{"compound": "Li₃NbS₄", "space_group": "I-42m, No. 121", "method": "r2SCAN", "cell volume per atom [Å³/atom]": 21.8}